Computed values

CrIr3 (space group Pm-3m), +1.5% biaxial strain in the (110) plane by PET-OMat-S (machine-learned potential) -> energy relative to the unstrained cell 12.96 meV/atom, mean in-plane stress, positive in tension 9.629 GPa
Mo8SiGe3 (space group P422) by HSE06 hybrid DFT -> computed band gap 0.0 eV
AlNbO4 (space group Pnc2) by HSE06 hybrid DFT -> computed band gap 4.8 eV
BaPt2In (space group R-3m) by HSEsol+SOC -> density of states within about 0.2 eV of the Fermi level 0.383 states/eV per atom, mean Fermi velocity 5.542 10⁵ m/s
Si4As7N (space group R3) by r²SCAN+rVV10 -> energy of formation 0.1 eV/atom
ScInZnSe3 (space group Cmcm) by HSE06 hybrid DFT -> energy of formation -1.1 eV/atom
ScIn2AlN4 (space group Cmmm) by r2SCAN meta-GGA -> mean electron mass 0.18 m_e
Cs2Sn2BrCl5 (space group Cm) by r2SCAN meta-GGA -> energy of formation -1.6 eV/atom
Ba2Pt3Ga (space group Pmm2) by GGA-PBEsol -> density of states within about 0.2 eV of the Fermi level 0.530 states/eV per atom, shear modulus (Hill average) 21.97 GPa, Young's modulus (Hill average) 59.86 GPa, Poisson's ratio (Hill average) 0.362, longitudinal speed of sound in a polycrystal 3.165 km/s, transverse speed of sound in a polycrystal 1.470 km/s
Sr2SiO4 (space group I4/mmm) by HSE06 hybrid DFT -> computed smallest direct gap 6.240 eV
TaSi2 (space group Cmcm), on the lattice of HfSi2 by LDA+SOC -> density of states within about 0.2 eV of the Fermi level 0.453 states/eV per atom
Mg6HfO8 (space group Fm-3m) by MACE-MPA-0 (machine-learned potential) -> longitudinal speed of sound in a polycrystal 7.170 km/s, transverse speed of sound in a polycrystal 4.279 km/s, elastic Debye temperature 637.3 K